According to rev-vdW-DF2, the reaction Rh(PF3)* → Rh* + PF3* on Rh(111) precovered with 6.0 P per nm² (1.01 nm² cell) (remark: this method missed its lab check on clean surfaces' barriers; the barrier may be too high, as the path starts above the reactants' lowest state) has a forward barrier E_a,fwd, referenced to the adsorbed reactant of 0.84 eV.